Simulation summary

compound; symmetry; case; method; remark; result
β-InSe; -; -; r2SCAN+rVV10; -; "calculated difference between the minimum direct gap and the fundamental band gap of the freestanding monolayer 0.07 eV; monolayer ionization potential 6.27 eV; vacuum-level shift from one side of a freestanding layer to the other 0.00 eV; calculated band gap shift of the free-standing single layer relative to the bulk 1.21 eV; total magnetic moment per area of an isolated single layer 0 μB per nm²"
MoNb2Ti3; P2_1/m; (010) face; r²SCAN; -; surface formation energy 2.17 J/m^2
GaCdSm; P-62m; -; r²SCAN; -; "crystal density 8.04 g/cm^3; decomposition energy (negative if stable) -14 meV/atom; density of states at the Fermi energy 0.12 per eV per atom"
Fe5GeB2; I4/mcm; -; r²SCAN; -; "crystal density 7.56 g/cm^3; decomposition energy (negative if stable) 37 meV/atom; cohesion energy 5.10 eV per atom; density of states at the Fermi energy 0.47 per eV per atom"
V3Li2Si3O10; C2/c; -; r2SCAN+U; -; incompressibility 105 GPa
Sn2GaNb5; I4/mcm; -; r²SCAN; -; magnetic moment per atom 0.00 μB per atom
WYN2; Pnma; (112) face; r²SCAN; -; work function 3.87 eV
Al2Pd; Fm-3m; -; r²SCAN; with most of the surface rearranged; "crystal elongation from the Wulff construction 1; degree of flatness of the equilibrium particle shape 1; weighted surface energy γ̄ (Wulff shape) 1.17 J/m^2; formation energy of a 5-nanometer particle -0.474 eV per atom; sphericity (Wulff construction) 0.95; A({100})/A_total from the Wulff construction 0.0 %"
Rh4KAs12; Im-3; (100) face; r2SCAN+rVV10; -; surface formation energy 1.06 J/m^2
Li4Ti11O24; P1; -; HSE; -; calculated minimum direct energy gap 4.27 eV
AlSbO3; R-3; -; optB86b-vdW; -; "crystal density 4.62 g/cm^3; decomposition energy (negative if stable) 13 meV/atom"
TaTiSi; Fddd; -; revTPSS; -; average volume per atom 15.6 Å³/atom
Pt7Rh16Mn; Cm; -; r²SCAN; -; magnetic moment per atom 0.00 μB per atom
Rh3Lu2Ge; R-3m; (20-25) face; r²SCAN; -; work function 3.74 eV
Al5Pd6; Immm; point defect He_i; r²SCAN; -; "binding energy of an extra helium atom to the host lattice -1.51 eV; partial atomic volume of a single added He atom 5.5 Å^3; change in total magnetization of the cell upon insertion of one He atom 0.00 μB"
Mn3Si; P6_3/mmc; -; r²SCAN; -; magnetic moment per atom 0.59 μB per atom